Calculated properties

## the transition state of the gas-phase protolysis Si(CH3)3(N(CH3)2) + CH3SH → Si(CH3)3(SCH3) + HN(CH3)2, singlet path
ωB97X-D3(BJ) results
r_Si–N (breaking bond): 1.93 Å
Si-N Mayer bond order (breaking bond): 0.70
r_H–S (breaking bond): 2.07 Å
H-S Mayer bond order (breaking bond): 0.24
incipient Si–S bond distance: 2.67 Å
MBO(Si···S) for the bond being formed: 0.54

## TaC (tantalum monocarbide) in Fm-3m, self-supporting film (orientation (111), thickness 2.97 nm), 23 atomic layers thick, Ta-terminated top and bottom, current in the [10-1] direction at 300 K
PBEsol on rescaled r2SCAN geometries results
remark: not checked against measurements
ballistic Landauer conductance per unit width at μ − E_F = -0.2 eV: 23.7 G₀/nm
ballistic Landauer conductance per unit width at μ − E_F = -0.1 eV: 23.9 G₀/nm
ballistic Landauer conductance per unit width at μ − E_F = +0.1 eV: 21.6 G₀/nm
ballistic Landauer conductance per unit width at μ − E_F = +0.2 eV: 24.8 G₀/nm

## gaseous ZnH, name: zinc monohydride
binary-encounter-Bethe (BEB) theory on G0W0 levels//ωB97X-D3(BJ) results
remark: this method missed its lab check
maximum total ionisation cross section by electron impact: 4.12 Å²

## surface decomposition of CH3N(CH3)CH2CH* to CH3N(CH3)CHCH* + H* on the Al termination of NiAl(100)
r2SCAN+rVV10//rev-vdW-DF2 results
remark: the same calculation in rev-vdW-DF2 missed its lab check
forward barrier E_a,fwd, referenced to the adsorbed reactant: 0.91 eV